Simulation summary

Compound; Space group; Case; Method; Remark; Surface energy [J/m²]
Sc₂HfGe₂ (scandium hafnium germanide); P4/mbm, tetragonal; (100) facet, 3.6 Å thin film; HSE06; doubtful: it includes the strain energy of another functional's geometry; 1.92